Simulation summary

compound & symmetry & system & theory & result \\
\hline
LaIr4Sn2GeSb9 & P1, #1 & temperature: 300, bands: hse06, carriers: electrons, doping: 19 & phonons at Γ and the response to a field (r2SCAN+rVV10) & static relative permittivity supplied to AMSET 49.0; effective polar phonon energy 11 meV \\
PbHfV2O8 & P-1, #2 & - & r2SCAN+U & theoretical smallest valence-to-conduction band separation at the same k-point 2.29 eV \\
Mg2AlTi9N12 & P2/m, #10 & - & r2SCAN & CIELAB a* − b* -6.0 \\
NaIO3 & Pnma, #62 & - & HSE06 & theoretical smallest valence-to-conduction band separation at the same k-point 5.36 eV \\
LuMoO3 & R3c, #161 & temperature: 300 & Boltzmann equation in PET-OMat, on a structure that the potential relaxed and DFT didn't & average lattice thermal conductivity at 300 K from the Boltzmann transport equation with a machine-learned potential 17.56 W/(m K); κL along the highest-κL direction (BTE, MLIP, 300 K) 18.25 W/(m K); min. principal κL (300 K, BTE, MLIP) 17.21 W/(m K); highest-to-lowest directional ratio of lattice thermal conductivity κl at 300 K obtained by solving the BTE with a machine learning potential (MLP) 1.06; average lattice thermal conductivity without isotope scattering at 300 K from the Boltzmann transport equation with a machine-learned interatomic potential 17.80 W/(m K); avg. phonon linewidth/frequency (300 K, BTE, ML potential) 1.40 % \\
LiNiPdSb & P4/nmm, #129 & - & PBEsol & V/N 14.1 A^3/atom \\
Sr2Ge (111) surface & Fm-3m, #225 & - & r2SCAN & VBM depth below vacuum 2.46 eV \\
HfBi & Pnma, #62 & - & r2SCAN & shear modulus G 33 GPa; Young modulus 86 GPa \\